First-principles data

| Formula | Case | Theory | Remark | Shortest bond length Al-O [Å] | Longest bond length Al-O [Å] | Bond length Al-N (to the adsorbate) [Å] |
|---|---|---|---|---|---|---|
| bare alpha-Al2O3 (0001) | surface Al atom (bonded to 3 O, and to N of the adsorbate; 0.3 Å above the adsorbate-free surface's top heavy atom) beside reacted SiH3(NEt2) (split into C4H12NSi (on Al and O) and H (on Al)), θ = 0.73 nm⁻² | r²SCAN+rVV10 | other products may be lower | 1.71 | 1.73 | 1.94 |